PBEsol run on FeCoNi2B2 (Fmm2, No. 42), +1.2% uniaxial strain along [010] finished: density of states within about 0.2 eV of the Fermi level = 0.940 states/eV per atom, spin polarisation near the Fermi level = -35.22 %, largest spin moment on one atom = 1.847 μB, energy relative to the unstrained cell = 0.887 meV/atom, uniaxial stress, positive in tension = 2.985 GPa